Calculated properties

formula & space group & case & functional & result \\
\hline
AsGa$_6$P$_4$Sb & P1 & - & PBEsol & computed band gap 0.39 eV \\
MnNb$_4$Ta$_3$(110) slab & P4/mmm & 6.8-Å-thick slab & PBEsol & net magnetic moment 0.05 μB per atom \\